Simulation summary

1. Ga3AlP4 in P-43m, Ta on Al's site, an ordered alloy: r2SCAN meta-GGA (remark: this charge state isn't settled) net atomic charge of Ta from Bader analysis, defect charge state -1 1.33 e
2. ordered Mg0.5Zn0.5O in Pmc21, no. 26, Ta interstitial defect, chemically ordered alloy: r2SCAN meta-GGA (remark: this charge state isn't settled) net atomic charge of Ta from Bader analysis, defect charge state +5 2.99 e, net atomic charge of Ta from Bader analysis, defect charge state +3 2.57 e, net atomic charge of Ta from Bader analysis, defect charge state +1 2.35 e